First-principles data

Formula	Symmetry	System	Theory	Average displacement of first-nearest-neighbor atoms away from the defect site [angstrom]	Largest displacement of a host atom [angstrom]
In$_2$Al$_2$BAs$_5$	R3m, No. 160	$\mathrm{V_{In}}^{0}$ center (site 2 of 2), 40 atoms/cell	r2SCAN meta-GGA	-0.368	0.455